Crystal  Case  Method  Remark  Result
Ti-doped polar orthorhombic HfO2 (Pca2₁) with Ti on 12.5% of cation sites  zero stress, single Hf28Ti4O64 SQS, homogeneous polarization switching via Pbcm, O ions crossing the cation planes  DFT (PBEsol)  the same calculation in r2SCAN+rVV10 missed its lab check; real films switch at far lower fields  forward intrinsic coercive field (maximum-slope estimate from the switching path) 15.9 MV/cm; ideal coercive field from the steepest point of the switching energy profile, backward 15.7 MV/cm
gas-phase abstraction Co(tmeda)Cl2 + H → Co(tmeda)Cl + HCl  tmeda: tetramethylethylenediamine  ωB97M-V//ωB97X-D3(BJ)  this method missed its lab check on transition metals' reaction enthalpies  heat of reaction ΔH at 298 K -21.5 kJ mol⁻¹; ΔG_rxn (100 °C, 1 bar) -40.5 kJ mol⁻¹; ΔG_rxn (200 °C, 1 bar) -45.0 kJ mol⁻¹; ΔG_rxn (300 °C, 1 bar) -49.3 kJ mol⁻¹; ΔG_rxn (400 °C, 1 bar) -53.3 kJ mol⁻¹
the Al vacancy on fcc Al(110)  ideal cut  r2SCAN + transition-state theory with r2SCAN vibrations  this method missed its lab check on pure metals' adatoms; this ideal face wouldn't be stable in equilibrium  base-10 logarithm of the defect diffusion coefficient (cm²/s) across [-110] at 300 °C -6.2
formation of surface-bound EtCp and one O adatom from the adsorbed ring species cyclo[C(CH2CH3)(O)CHCHCHCH] on Mo(110)  -  harmonic transition-state theory on optB88-vdW//rev-vdW-DF2  the same calculation in rev-vdW-DF2 missed its lab check on barriers  log10 of the rate constant of the forward reaction in s⁻¹ at 200 °C 11.0; log10 of the rate constant of the forward reaction in s⁻¹ at 300 °C 11.4; log10 of the rate constant of the forward reaction in s⁻¹ at 400 °C 11.7; log10 k_b (s⁻¹ per site, unit coverages) at 300 °C -3.3
added Mo atom in a-W64B20N16  initially placed in the largest voids and relaxed, averaged over sites  r2SCAN meta-GGA  a learned potential made the glass  net atomic charge of Mo at its resting site from Bader analysis 0.66 e; QTAIM atomic volume of Mo at the equilibrium position 13.2 Å³; magnetic moment of Mo at its equilibrium site 0.0 μB; first-neighbour distance of the Mo atom at its local energy minimum 2.07 Å
SiN(CH3)2 on (110)-oriented tetragonal MoSi2 with a mixed Mo/Si terminating layer  -  rev-vdW-DF2  -  total net Bader charge summed over the adsorbate atoms -0.12 e; adsorption-induced work function change at a coverage of one adsorbate per 1.25 nm² -0.40 eV; largest harmonic frequency of the adsorbed species 2994 cm-1
an interstitial O2 molecule in amorphous In-Ga-Zn oxide (In:Ga:Zn = 3:1:2)  charge -2, as a peroxide ion, with O bonded to Ga at 2.03 Å, In at 2.26 Å, In at 2.42 Å, and O bonded to Zn at 1.97 Å, Ga at 2.04 Å  r2SCAN meta-GGA  a learned potential made the glass  internuclear separation of the bonded O–O pair 1.486 Å; highest harmonic frequency from a partial Hessian of the defect atoms only 864 cm-1; average Bader charge of those O atoms -0.72 e
a free-standing (111) film of 2 cation layers cut from polar orthorhombic (Pca21) ZrO2  polar axis c, 1×2 cell, with 1 × (O²⁻ added on the positive face and O²⁻ taken off on the negative face) per 92 Å² cell, faces named by its polarization as cut  r2SCAN+rVV10  not checked against measurements; the film left that phase as it relaxed, and what it became depends on the search  slab energy in excess of the bulk crystal divided by the total area of both surfaces 1.321 J/m²; energy difference E − E_m (m: bulk monoclinic P21/c phase) 977.9 meV per cation; energy change ΔE on adding charges to the faces of the bare film, per pair (negative if exothermic) -1.501 eV; vacuum level step across the film (positive-polarization side minus negative-polarization side) 0.04 eV
a single Ru adatom on Co(0001) with Ga in a quarter of its top layer  -  RPBE  the added element's arrangement is assumed  energy change upon incorporation by exchange with a surface atom -1.024 eV
isolated neutral Cd–Sb diatomic system  lowest-energy electronic solution found, vs. two non-interacting atoms  scalar-relativistic PBE0  not checked against measurements  two-body interaction energy at 1.4 Å separation 49.46 eV; two-body interaction energy at 1.5 Å separation 32.51 eV; two-body interaction energy at 1.6 Å separation 21.47 eV; two-body interaction energy at 1.8 Å separation 9.323 eV; two-body interaction energy at 2 Å separation 3.878 eV; two-body interaction energy at 2.2 Å separation 1.469 eV
amorphous In-Ga-O with In:Ga = 1:1  O atom (bonded to 3 In; to 4 In without the defect; 2.69 Å from the defect) at an O vacancy holding one H (charge -1; as H on metal; the missing O was bonded to 3 In; nearest metals In at 1.6 Å, In at 2.1 Å, Ga at 3.1 Å, In at 3.5 Å and In at 3.6 Å)  r2SCAN meta-GGA  not checked against measurements; a learned potential made the glass; it may ionize in a larger cell; metals trap two of the electrons, and in HSE06 such forms are almost never as stable as charge +1; without the cell's charged background, about 0.2 eV higher per unit of positive charge; with the core hole its sign may differ  O 1s binding energy shift without final-state effects, relative to the O average in the defect-free film -0.59 eV; initial-state ΔBE(O 1s) vs. the same atom without the defect -0.52 eV
TiO2(101) (anatase, clean surface)  ordered monolayer of the alcohol C8H18O (R-OH → RO* + H*, R = octyl, H* on a surface anion), surface density 5.17 molecules per nm², 2 in each cell  rev-vdW-DF2  this kind of calculation missed its lab check; such changes were mostly too negative; protons moved, so the layer isn't quite the equation's product  ΔWF upon coating (vacuum-level offset, band bending not included) -1.78 eV
gas-phase ligand exchange Ti(CH3)2Cp2 + AlH3 → TiH(CH3)Cp2 + AlH2(CH3)  -  ωB97M-V//ωB97X-D3(BJ)  not checked against measurements  heat of reaction ΔH at 298 K -36.3 kJ mol⁻¹; ΔG_rxn (100 °C, 1 bar) -52.6 kJ mol⁻¹; ΔG_rxn (200 °C, 1 bar) -56.4 kJ mol⁻¹; ΔG_rxn (300 °C, 1 bar) -60.1 kJ mol⁻¹; ΔG_rxn (400 °C, 1 bar) -63.8 kJ mol⁻¹
methylated a-SiO2 slab modeling SiOCH, bearing 2.8 Si-CH3 groups and 1.4 OH groups per nm²  reaction O-H* + HfI4 → O-HfI3* + HI, A = 1.45 nm², P = 10 Pa  transition-state theory on rev-vdW-DF2//r2SCAN+rVV10  this method missed its lab check on sticking probabilities; one patch of a glass that a learned potential made; the slab may have a lower form  Arrhenius activation energy for reaction from the adsorbed state (250 °C) 0.29 eV; log10(k/s⁻¹) from the adsorbed state at 250 °C 9.8; base-10 logarithm of the reverse rate coefficient in s⁻¹ at 250 °C 7.7; lg of the reactive collision probability at the surface at 250 °C -1.9
HF-mediated Ge–Sn bond scission in the GeSn model cluster GeF3-SnH3 in water  microsolvated by 3 extra waters, 1 mol/L etchant, associative route  LC-ωPBE-D3(BJ)/SMD//B3LYP-D4  this method missed its lab check; in ωB97M-V/SMD it lies below a neighboring minimum, so is no barrier from that side  Gibbs free energy of the fourth transition state (H transfer) relative to the separated reactants at 25 °C 183.4 kJ mol⁻¹; free energy ΔG at 25 °C of transition state 5 (transfer of hydrogen) relative to the free reactants 170.5 kJ mol⁻¹
nitrided SiO2 on Si(001)  Si atom (bonded to 3 Si at 2.30 to 2.41 Å; 0.0 Å from the defect's centre; 1.0 Å into the Si from the interface) at a Si dangling bond (backed by three Si, a centre of the Pb family) (charge -1; 1.0 Å into the Si from the interface) in a stack  HSE06 ΔSCF  atoms' shifts narrowly missed their lab check; one small model of the interface; the frozen core made Si's shifts 12% too large in test molecules  Si 2p binding energy shift with respect to the same atom without the defect -1.58 eV